According to LDA, monoclinic Rh4Co (space group C2/m, no. 12) has a near-Fermi-level density of states (DOS, window half-width ≈ 0.2 eV) of 1.422 states/eV per atom, a spin polarization P close to the Fermi level of -1.84 % and a largest local magnetic moment (spin contribution) of 1.520 μ_B.

At the HISS level, the (10-10) surface of Co5Pd (space group P-3m1) (8.8 Å film) (remark: doubtful: the cells may be in different spin or electronic states, so their differences needn't come from the stated change) shows a near-Fermi-level density of states (DOS, window half-width ≈ 0.2 eV) of 0.164 states/eV per atom, a spin polarization P close to the Fermi level of 18.50 % and a largest local magnetic moment (spin contribution) of 2.383 μ_B.

At the HISS level, the (10-11) surface of IrNi2Sb6 (space group P-31m) (11.3 Å film) shows a near-Fermi-level density of states (DOS, window half-width ≈ 0.2 eV) of 0.275 states/eV per atom.

According to LDA, Sc2HfCu (space group P4/mmm) has a near-Fermi-level density of states (DOS, window half-width ≈ 0.2 eV) of 1.105 states/eV per atom and an average Fermi velocity of 2.691 10⁵ m/s.

At the HSE12s level, the (001) facet of tetragonal FePt2 (space group I4/mmm, no. 139) (17.0 Å film) shows a near-Fermi-level density of states (DOS, window half-width ≈ 0.2 eV) of 0.379 states/eV per atom, a spin polarization P close to the Fermi level of -29.16 % and a largest local magnetic moment (spin contribution) of 3.654 μ_B.

At the HISS level, the (001) surface of YAu4 (space group C2/m) (9.4 Å film) shows a near-Fermi-level density of states (DOS, window half-width ≈ 0.2 eV) of 0.294 states/eV per atom.

At the mBEEF level, the (100) facet of tetragonal SrPdAl3 (space group I4mm, no. 107) (10.8 Å film) (remark: doubtful) shows a near-Fermi-level density of states (DOS, window half-width ≈ 0.2 eV) of 0.529 states/eV per atom.

According to HSE06, the (101) surface of Ca5Mg4Y (space group P4/mmm) (7.6 Å film) has a near-Fermi-level density of states (DOS, window half-width ≈ 0.2 eV) of 0.896 states/eV per atom.